Simulation summary

When Y2Ir3Ga in P63/mmc is calculated with PBEsol, the lowest Γ-point phonon frequency excluding acoustic modes (imaginary reported as negative) is 62.38 cm^-1.

We ran MACE-MPA-0 (machine-learned potential) on tetragonal Al3Fe2 in I4/mmm, No. 139 and found that its lowest Γ-point phonon frequency excluding acoustic modes (imaginary reported as negative) is 170.1 cm^-1.

We ran PET-OMat-S (machine-learned potential) on Co3Pd2Ni3 in R3m and found that its lowest Γ-point phonon frequency excluding acoustic modes (imaginary reported as negative) is 48.35 cm^-1.

When CoPt4Pd in P4/mmm is calculated with PBEsol, the lowest Γ-point phonon frequency excluding acoustic modes (imaginary reported as negative) is 61.39 cm^-1.

When hexagonal V4C2PS in P-6m2, No. 187 is calculated with PET-OMAD-S (machine-learned potential), the lowest Γ-point phonon frequency excluding acoustic modes (imaginary reported as negative) is 146.8 cm^-1.

When YFeGe2 in R-3m is calculated with PBEsol (remark: not the ground state), the lowest Γ-point phonon frequency excluding acoustic modes (imaginary reported as negative) is 164.0 cm^-1.

We ran MEAM (force field) on monoclinic Fe2Mn5 in C2/c, No. 15 and found that its lowest Γ-point phonon frequency excluding acoustic modes (imaginary reported as negative) is 106.0 cm^-1.

When monoclinic Ni2Fe3Mn2 in C2/m, No. 12 is calculated with PET-OMat-S (machine-learned potential) (remark: not the ground state), the lowest Γ-point phonon frequency excluding acoustic modes (imaginary reported as negative) is 118.6 cm^-1.

We ran PET-OMat-S (machine-learned potential) on orthorhombic IrCaSr2 in Pnma, No. 62 and found that its lowest Γ-point phonon frequency excluding acoustic modes (imaginary reported as negative) is 41.16 cm^-1.

When hexagonal Cu2Ti in P6/mmm, No. 191 is calculated with PBEsol, the lowest Γ-point phonon frequency excluding acoustic modes (imaginary reported as negative) is 80.67 cm^-1.

We ran MACE-MPA-0 (machine-learned potential) on tetragonal CrTa2 in I4/mmm, No. 139 and found that its lowest Γ-point phonon frequency excluding acoustic modes (imaginary reported as negative) is 127.9 cm^-1.

We ran PET-OMat-S (machine-learned potential) on trigonal TiCdInCl6 in P312, No. 149 and found that its lowest Γ-point phonon frequency excluding acoustic modes (imaginary reported as negative) is 30.12 cm^-1.

When monoclinic Sr2ZnNBi in P2_1/m, No. 11 is calculated with PET-MAD-S 1.6+D3(BJ) (machine-learned potential), the lowest Γ-point phonon frequency excluding acoustic modes (imaginary reported as negative) is 49.48 cm^-1.

When monoclinic Au6Pd2Hf in C2/m, No. 12 is calculated with PBEsol, the lowest Γ-point phonon frequency excluding acoustic modes (imaginary reported as negative) is 70.65 cm^-1.

When Mo3S2Se3Te in Cm is calculated with rVV10, the lowest Γ-point phonon frequency excluding acoustic modes (imaginary reported as negative) is 89.19 cm^-1.

When CaMg5Y4 in P4/mmm is calculated with PET-OMAD-S (machine-learned potential), the lowest Γ-point phonon frequency excluding acoustic modes (imaginary reported as negative) is 52.40 cm^-1.

We ran MACE-MPA-0 (machine-learned potential) on hexagonal SnCo3Nb2 in P6_3/mmc, No. 194 and found that its lowest Γ-point phonon frequency excluding acoustic modes (imaginary reported as negative) is 54.52 cm^-1.

When tetragonal FeMnBaP2 in I-4m2, No. 119 is calculated with MACE-MPA-0 (machine-learned potential), the lowest Γ-point phonon frequency excluding acoustic modes (imaginary reported as negative) is 100.3 cm^-1.

When monoclinic InAg5Au4 in C2/m, No. 12 is calculated with PBEsol, the lowest Γ-point phonon frequency excluding acoustic modes (imaginary reported as negative) is 48.58 cm^-1.

When tetragonal CuCo in P4/nmm, No. 129 is calculated with PBEsol, the lowest Γ-point phonon frequency excluding acoustic modes (imaginary reported as negative) is 146.8 cm^-1.

When tetragonal AgTa8 in I4/mmm, No. 139 is calculated with EAM (force field), the lowest Γ-point phonon frequency excluding acoustic modes (imaginary reported as negative) is 64.96 cm^-1.

When Ga2SeTe2 in Cc is calculated with PET-MAD-S 1.6 (machine-learned potential), the lowest Γ-point phonon frequency excluding acoustic modes (imaginary reported as negative) is 45.20 cm^-1.

When hexagonal In3Ag2RhLa3 in P-62m, No. 189 is calculated with PET-OMAD-S (machine-learned potential), the lowest Γ-point phonon frequency excluding acoustic modes (imaginary reported as negative) is -52.88 cm^-1.

We ran PET-OMAD-S (machine-learned potential) on monoclinic Zn2AuLa8 in C2/m, No. 12 and found that its lowest Γ-point phonon frequency excluding acoustic modes (imaginary reported as negative) is -27.54 cm^-1.